First-principles data

Within DFT-r2SCAN, the (100) surface of Li2SnTeO6 [Pnn2] (ending in O over 2 O, from the bulk band edges) is found to have a conduction band minimum below the vacuum level of 5.16 eV.
Within DFT-HSE06, the Ca$_3$Sn$_2$O$_7$ (110) surface [Cmc2$_1$] (O (out of CaO) termination above Ca (out of CaO) and SnO$_2$, from the bulk band edges) is found to have a conduction band minimum below the vacuum level of 2.64 eV.